Computed values

FeOF [P42/m], 300 K; r²SCAN+U; lattice thermal conductivity: 8.0 W/m-K; isotopically pure lattice thermal conductivity: 8.0 W/m-K; lattice thermal conductivity at a grain size of 100 nm: 6.1 W/m-K; lattice thermal diffusivity (D_lat): 2.6 mm²/s; CV: 3.02 MJ/(m³ K); heat-capacity-weighted anharmonic linewidth (% of frequency): 2.1
ZnCd4Se5 [R3m], 300 K; r²SCAN+rVV10; lattice thermal conductivity κL in the a direction: 4.1 W/m-K; LTC along the b-axis: 4.1 W/m-K; phonon thermal conductivity parallel to c: 3.6 W/m-K
orthorhombic V2Mn3O8, 600 K; r²SCAN+U; lattice thermal conductivity κL in the a direction: 2.2 W/m-K; LTC along the b-axis: 2.0 W/m-K; phonon thermal conductivity parallel to c: 2.5 W/m-K
Ba3Se4I2 [C2/c], 300 K; r²SCAN+rVV10; lattice thermal conductivity κL in the a direction: 0.73 W/m-K; LTC along the b-axis: 0.64 W/m-K; phonon thermal conductivity parallel to c: 0.65 W/m-K
Ca5Si2N6 [C2/m], 600 K; r2SCAN meta-GGA; lattice thermal conductivity κL in the a direction: 1.7 W/m-K; LTC along the b-axis: 1.3 W/m-K; phonon thermal conductivity parallel to c: 1.4 W/m-K
GaZnPS [R3m], 300 K; r2SCAN meta-GGA; lattice thermal conductivity κL in the a direction: 30 W/m-K; LTC along the b-axis: 30 W/m-K; phonon thermal conductivity parallel to c: 33 W/m-K
Sn2PtFeTa2 [I-42d], 300 K; r2SCAN meta-GGA; lattice thermal conductivity κL in the a direction: 11 W/m-K; LTC along the b-axis: 11 W/m-K; phonon thermal conductivity parallel to c: 9.5 W/m-K
CoLaSrO4 [I4mm], 600 K; r²SCAN+U; lattice thermal conductivity: 3.7 W/m-K; isotopically pure lattice thermal conductivity: 3.7 W/m-K; lattice thermal conductivity at a grain size of 100 nm: 2.9 W/m-K; lattice thermal diffusivity (D_lat): 1.2 mm²/s; CV: 3.08 MJ/(m³ K); heat-capacity-weighted anharmonic linewidth (% of frequency): 5.1
MoLi4O5 [P-1], 300 K; r2SCAN meta-GGA; lattice thermal conductivity: 2.7 W/m-K; isotopically pure lattice thermal conductivity: 2.7 W/m-K; lattice thermal conductivity at a grain size of 100 nm: 2.3 W/m-K; lattice thermal diffusivity (D_lat): 0.78 mm²/s; CV: 3.50 MJ/(m³ K); heat-capacity-weighted anharmonic linewidth (% of frequency): 6.1
YInSe3 [R3m], at 300 K; r²SCAN+rVV10; lattice thermal conductivity: 6.3 W/m-K; isotopically pure lattice thermal conductivity: 6.4 W/m-K; lattice thermal conductivity at a grain size of 100 nm: 4.0 W/m-K; lattice thermal diffusivity (D_lat): 4.5 mm²/s; CV: 1.39 MJ/(m³ K); heat-capacity-weighted anharmonic linewidth (% of frequency): 1.2
ZnLuPO [R-3m], 600 K; r2SCAN meta-GGA; lattice thermal conductivity κL in the a direction: 3.5 W/m-K; LTC along the b-axis: 3.5 W/m-K; phonon thermal conductivity parallel to c: 2.1 W/m-K
CsFeS2O8 [P-3], 300 K; r²SCAN+U; lattice thermal conductivity κL in the a direction: 2.0 W/m-K; LTC along the b-axis: 2.0 W/m-K; phonon thermal conductivity parallel to c: 0.75 W/m-K
Zn4Ta2O9 [P-3c1], at 300 K; r2SCAN meta-GGA; lattice thermal conductivity: 2.9 W/m-K; isotopically pure lattice thermal conductivity: 2.9 W/m-K; lattice thermal conductivity at a grain size of 100 nm: 2.3 W/m-K; lattice thermal diffusivity (D_lat): 0.97 mm²/s; CV: 2.98 MJ/(m³ K); heat-capacity-weighted anharmonic linewidth (% of frequency): 4.4
LaCN2F [Cmcm], 300 K; r2SCAN meta-GGA; lattice thermal conductivity: 3.0 W/m-K; isotopically pure lattice thermal conductivity: 3.0 W/m-K; lattice thermal conductivity at a grain size of 100 nm: 2.4 W/m-K; lattice thermal diffusivity (D_lat): 1.3 mm²/s; CV: 2.28 MJ/(m³ K); heat-capacity-weighted anharmonic linewidth (% of frequency): 3.3
Pb3O4 [Pbam], 300 K; r2SCAN meta-GGA; lattice thermal conductivity κL in the a direction: 1.5 W/m-K; LTC along the b-axis: 1.4 W/m-K; phonon thermal conductivity parallel to c: 3.0 W/m-K
Ga5MnLa3O14 [P321], 300 K; r²SCAN+U; lattice thermal conductivity: 1.5 W/m-K; isotopically pure lattice thermal conductivity: 1.5 W/m-K; lattice thermal conductivity at a grain size of 100 nm: 1.4 W/m-K; lattice thermal diffusivity (D_lat): 0.62 mm²/s; CV: 2.46 MJ/(m³ K); heat-capacity-weighted anharmonic linewidth (% of frequency): 4.6
titanite-type CaSi2O5 [C2/c], 300 K; r2SCAN meta-GGA; lattice thermal conductivity κL in the a direction: 10 W/m-K; LTC along the b-axis: 10 W/m-K; phonon thermal conductivity parallel to c: 12 W/m-K
Na2Cu3Ge4O12 [P-1], at 600 K; r2SCAN meta-GGA; lattice thermal conductivity κL in the a direction: 2.1 W/m-K; LTC along the b-axis: 1.4 W/m-K; phonon thermal conductivity parallel to c: 1.9 W/m-K
Ti2PdS6 [P-1], 600 K; r²SCAN+rVV10; lattice thermal conductivity: 3.7 W/m-K; isotopically pure lattice thermal conductivity: 3.8 W/m-K; lattice thermal conductivity at a grain size of 100 nm: 3.0 W/m-K; lattice thermal diffusivity (D_lat): 1.8 mm²/s; CV: 2.07 MJ/(m³ K); heat-capacity-weighted anharmonic linewidth (% of frequency): 3.6
Li5TcO6 [C2/m], at 300 K; r2SCAN meta-GGA; lattice thermal conductivity: 4.3 W/m-K; isotopically pure lattice thermal conductivity: 4.3 W/m-K; lattice thermal conductivity at a grain size of 100 nm: 3.5 W/m-K; lattice thermal diffusivity (D_lat): 1.2 mm²/s; CV: 3.63 MJ/(m³ K); heat-capacity-weighted anharmonic linewidth (% of frequency): 4.9
Fe6Ge5 [C2/m], 600 K; r2SCAN meta-GGA (remark: metallic, and in good metals electrons carry most of the heat; the lattice part leaves out scattering by electrons, so may be too high); lattice thermal conductivity κL in the a direction: 1.9 W/m-K; LTC along the b-axis: 1.7 W/m-K; phonon thermal conductivity parallel to c: 1.4 W/m-K
AlInSb2 [R3m], 300 K; r²SCAN+rVV10; lattice thermal conductivity κL in the a direction: 18 W/m-K; LTC along the b-axis: 18 W/m-K; phonon thermal conductivity parallel to c: 13 W/m-K
CaFe2O4-type Gd2BaO4, 300 K; r2SCAN meta-GGA; lattice thermal conductivity κL in the a direction: 3.4 W/m-K; LTC along the b-axis: 7.2 W/m-K; phonon thermal conductivity parallel to c: 3.0 W/m-K
MoBr3 [P63/mcm], 300 K; r²SCAN+U+rVV10; lattice thermal conductivity κL in the a direction: 0.73 W/m-K; LTC along the b-axis: 0.73 W/m-K; phonon thermal conductivity parallel to c: 14 W/m-K